r2SCAN+rVV10 run on Au(110)/single-layer PtS2 finished: rigid work of separation = 0.882 J m⁻², interlayer distance = 2.34 Å, contact work function = 5.08 eV, shift of the vacuum level caused by the 2D overlayer = 0.000320 eV
r2SCAN+rVV10 run on two-layer BaPSe3 (remark: this method failed a lab check: work of separation) finished: work of separation W_sep = 0.332 J m⁻²
r2SCAN+rVV10 with HSE06 band edges run on Fm-3m CaF2(111) on Cmc21 Si2N2O(010) finished: valence band offset ΔE_v (positive if lower in Si2N2O) = -3.87 eV, conduction band offset ΔE_c (positive if lower in Si2N2O) = -1.03 eV
r2SCAN+rVV10 run on Nb(110) on Sn-ended Ti2SnC(0001) (211 MAX structure) finished: W_sep = 3.65 J m⁻², work of adhesion (limited to the metal's work of cohesion) = 3.65 J m⁻², contact angle = 61.9 °, interfacial distance = 2.38 Å
r2SCAN+rVV10 run on hexagonal GaN(10-10)/MgCN2(01-12) interface, fit 2 finished: W_sep = 0.785 J m⁻², minimum atom–atom distance between film and substrate = 2.03 Å, interface dipole (ID) = 0.827 eV
r²SCAN run on BeGeN2 (space group Pna21, no. 33) finished: magnetic moment per atom = 0.00 Bohr magnetons per atom
r²SCAN run on IrRh in contact with a-Al2O3 (remark: a learned potential made the glass; this method failed a lab check: effective work function on HfO₂) finished: WF_eff = 4.90 eV
r2SCAN+rVV10 with HSE06 band edges run on P43212 Cu2S(102) on P-6m2 InSe(0001) finished: valence band offset ΔE_v (positive if lower in InSe) = 0.715 eV, conduction band offset ΔE_c (positive if lower in InSe) = 0.931 eV
r2SCAN+rVV10 run on MgAs4(101)/tetragonal GeO2(100) interface finished: W_sep = 0.582 J m⁻², minimum atom–atom distance between film and substrate = 2.05 Å, interface dipole (ID) = -0.865 eV
r2SCAN with HSE06 band edges run on Re on amorphous SiO2 (remark: a learned potential made the glass; doubtful) finished: hole injection barrier = 5.01 eV
r²SCAN run on Sc4CN3 (space group P4/mmm, no. 123) finished: volume per atom = 11.7 Å3/atom
r2SCAN+rVV10 run on Rb2S(111)/Rb2Se(111) interface finished: W_sep = 0.460 J m⁻², minimum atom–atom distance between film and substrate = 3.31 Å, interface dipole (ID) = 0.0456 eV
r2SCAN+rVV10 run on PtTe2(0001)/Co2FeAl(111) interface finished: W_sep = 2.69 J m⁻², minimum atom–atom distance between film and substrate = 2.55 Å, work function of PtTe2 minus that of Co2FeAl = 0.406 eV
r²SCAN run on PrHS (space group P63/mmc, no. 194) (remark: 4f moments left out) finished: magnetic moment per atom = 0.00 Bohr magnetons per atom
r2SCAN+rVV10 with HSE06 band edges run on ZnTe(110)/Bi2O2Se(103) heterointerface finished: valence band offset ΔE_v (positive if lower in Bi2O2Se) = 0.928 eV, conduction band offset ΔE_c (positive if lower in Bi2O2Se) = 2.01 eV
r2SCAN+rVV10 with HSE06 band edges run on NdAlO3(10-14)/cubic LaAlO3(110) heterointerface (remark: 4f levels left out) finished: valence band offset ΔE_v (positive if lower in LaAlO3) = 0.00946 eV, conduction band offset ΔE_c (positive if lower in LaAlO3) = 0.817 eV
r²SCAN run on Mo2NiB2 (space group Immm, no. 71) finished: bulk modulus K = 315 GPa
HSE06 + SOC run on InAs/InAlAs (In fraction 0.3125) heterostructure (substrate: InP(001)) finished: conduction band offset ΔE_c (positive if lower in InAs) = 0.961 eV, valence band offset ΔE_v (positive if lower in In0.3125Al0.6875As) = 0.429 eV, calculated bandgap of InAs = 0.319 eV, calculated bandgap of In0.3125Al0.6875As = 1.71 eV
r2SCAN+rVV10 run on Fm-3m Li3Sb(110) on I4/mmm Ca4Sb2O(001), fit 2 finished: W_sep = 0.563 J m⁻², minimum atom–atom distance between film and substrate = 2.68 Å, interface dipole (ID) = 0.711 eV
r²SCAN run on Pt4InSn (space group Pmc21, no. 26), (010) facet finished: surface energy σ = 1.22 J m⁻²
r2SCAN+rVV10 run on MgBr2(0001)/Hf2N2S(01-11) interface finished: W_sep = 0.276 J m⁻², minimum atom–atom distance between film and substrate = 3.29 Å, interface dipole (ID) = -0.423 eV
r2SCAN+rVV10 run on P-3m1 MgBr2(0001) on I-42d ZnCN2(110) finished: W_sep = 0.220 J m⁻², minimum atom–atom distance between film and substrate = 3.19 Å, interface dipole (ID) = -0.314 eV
r2SCAN+rVV10 run on V8N(110)/K3Sb(10-11) interface finished: minimum atom–atom distance between film and substrate = 2.75 Å, interface dipole (ID) = 2.52 eV
r2SCAN+rVV10 run on WN(10-10)/MgO(100) interface finished: minimum atom–atom distance between film and substrate = 2.08 Å, interface dipole (ID) = 2.25 eV